Simulation summary

HfO2 with the monoclinic P21/c structure and dual cation substitution by Sc (3.12%) and V (3.12%), unstressed, disorder represented by a single Hf30ScVO64 quasirandom cell
functional: r²SCAN+rVV10
ECN of Sc: 6.5
average bond length of Sc: 2.144 Å
ECN of Hf: 6.7
average bond length of Hf: 2.123 Å
ECN of V: 4.5
average bond length of V: 1.863 Å

HfO2, tetragonal, S.G. P42/nmc, cation sites 6.25% Sc and 6.25% V, unstressed, disorder represented by a single Hf28Sc2V2O64 quasirandom cell
functional: r²SCAN+rVV10
remark: the tetragonal cell is distorted, and is tetragonal only on average
ECN of Sc: 6.4
average bond length of Sc: 2.163 Å
ECN of Hf: 6.5
average bond length of Hf: 2.127 Å
ECN of V: 4.0
average bond length of V: 1.747 Å